formula  symmetry  functional  remark  configurational energy relative to the ordered C2/m structure containing 42% unlike pairs [meV per atom]
ordered In0.75Al0.25Sb  P2/m  r2SCAN  doubtful: it includes the strain energy of another functional's geometry  2.193